rhombohedral B<sub>2</sub>CrInO<sub>6</sub> [R-3] (bands: r2scan, kelvin: 600) was studied in r2SCAN+DMFT on the frontier bands at 600 K, where its instantaneous local moment along one axis by DMFT on the frontier bands equals 3 μB.